DFT results

MS2 predicts that SnCs$_2$Se$_3$ (No. 12) (remark: doubtful) has a reciprocal of the direction-averaged inverse hole effective mass of 1.790 m_0.

optB88-vdW predicts that high quartz (SiO$_2$) (+1% (0001) biaxial strain) (remark: doubtful) has a reciprocal of the direction-averaged inverse hole effective mass of 2.463 m_0.

DFT (PBEsol) predicts that Ge$_2$CO$_6$ (No. 5) has a reciprocal of the direction-averaged inverse hole effective mass of 3.644 m_0.

DFT (PBE) gives a sheet of Bi2S3 a reciprocal of the direction-averaged inverse hole effective mass of 1.021 m_0.

PBE+D4 predicts that zabuyelite (Li$_2$CO$_3$) (No. 15) (-2.25% (100) biaxial strain) (remark: doubtful) has a reciprocal of the direction-averaged inverse hole effective mass of 5.885 m_0.

mBJ predicts that TiCa$_2$GeN$_4$ (No. 82) (-3% (001) biaxial strain) (remark: doubtful: the gap is so narrow that the bands may be inverted) has a reciprocal of the direction-averaged inverse hole effective mass of 1.849 m_0.

DFT (PBE) gives Sr2HfSnO6 (Fm-3m) (remark: doubtful) a reciprocal of the direction-averaged inverse hole effective mass of 1.225 m_0.

DFT (PBE) gives Zn$_2$Cd$_3$MgS$_6$ (No. 156) a reciprocal of the direction-averaged inverse hole effective mass of 0.436 m_0.

DFT (PBEsol) predicts that SnGe$_4$Si (No. 5) (sheared by +1.8% between the [100] and [010] axes) (remark: doubtful: the gap is so narrow that the bands may be inverted) has a reciprocal of the direction-averaged inverse hole effective mass of 0.253 m_0.

DFT (r2SCAN) predicts that a sheet of Al4TeSeS2 has a reciprocal of the direction-averaged inverse hole effective mass of 0.243 m_0.

DFT (LDA) gives ordered SnS$_{0.75}$Se$_{1.25}$ (No. 8) (-2% (100) biaxial strain) a reciprocal of the direction-averaged inverse hole effective mass of 0.411 m_0, a ΔE vs. the undeformed cell of 8.161 meV per atom and a ⟨σ$_∥$⟩ (tension positive) of -2.865 GPa.

optB88-vdW gives Cu$_7$InO$_4$ (No. 12) (+1.2% (001) biaxial strain) a reciprocal of the direction-averaged inverse hole effective mass of 1.266 m_0, a ΔE vs. the undeformed cell of 0.420 meV per atom and a ⟨σ$_∥$⟩ (tension positive) of 0.358 GPa.

DFT (PBEsol) gives Cs2RbInF6 (Fm-3m) (-3% uniaxial strain along [111]) (remark: doubtful) a reciprocal of the direction-averaged inverse hole effective mass of 1.793 m_0.

DFT (r2SCAN) predicts that Ba2PbSn3O9 (P4/mmm) (at 2.5 GPa) (remark: doubtful) has a reciprocal of the direction-averaged inverse hole effective mass of 1.571 m_0.

mBJ gives NaCuO (I4/mmm) (remark: doubtful) a reciprocal of the direction-averaged inverse hole effective mass of 7.779 m_0.

PBE+D3(BJ) predicts that Hf$_3$S$_4$Se$_2$ (No. 164) has a reciprocal of the direction-averaged inverse hole effective mass of 0.307 m_0.

LAK predicts that Li$_2$GeTeO$_6$ (No. 146) (-1% (0001) biaxial strain) has a reciprocal of the direction-averaged inverse hole effective mass of 1.990 m_0, a ΔE vs. the undeformed cell of 1.975 meV per atom and a ⟨σ$_∥$⟩ (tension positive) of -3.056 GPa.

DFT (PBE) gives Y$_3$SiN$_4$Br (No. 215) a reciprocal of the direction-averaged inverse hole effective mass of 1.282 m_0.

rSCAN predicts that Ta$_2$InLuO$_8$ (No. 3) (+1.5% (001) biaxial strain) (remark: doubtful) has a reciprocal of the direction-averaged inverse hole effective mass of 1.700 m_0.

DFT (PBEsol) gives cubic GeTiO$_3$ (remark: doubtful) a reciprocal of the direction-averaged inverse hole effective mass of 1.433 m_0.

DFT (PBEsol) gives HfSi$_3$O$_8$ (No. 21) (remark: doubtful: two programs disagree under PBEsol) a reciprocal of the direction-averaged inverse hole effective mass of 3.137 m_0.

LAK gives ordered Al$_2$Hf$_{0.5}$Ti$_{0.5}$O$_5$ (No. 38) (-1.2% (001) biaxial strain) a reciprocal of the direction-averaged inverse hole effective mass of 1.033 m_0.

DFT (PBEsol) gives AlGa$_2$N$_3$ (No. 156) a reciprocal of the direction-averaged inverse hole effective mass of 0.600 m_0.

DFT (PBEsol) gives double perovskite WMgSr$_2$O$_6$ (No. 87) (-2% (001) biaxial strain) (remark: doubtful) a reciprocal of the direction-averaged inverse hole effective mass of 5.956 m_0.